Computed values

[SCAN+rVV10] Ir3InAl2 (space group P4/mmm): V/N = 14.1 Å^3/atom